PBEsol ΔSCF on r2SCAN+rVV10 geometries gives a surface Si atom (bonded to 3 Si, and to O of the adsorbate; 0.5 Å below the adsorbate-free surface's top heavy atom) beside intact adsorbed MeOH on pristine p(2×2)-reconstructed Si(100) with buckled dimers (coverage 0.85 per nm²) a BE(Si 2p3/2) relative to E_vac of the surface prior to adsorption (single-line experimental calibration) of 105.24 eV and a Si 2p3/2 core-level shift with respect to the substrate line of 0.90 eV.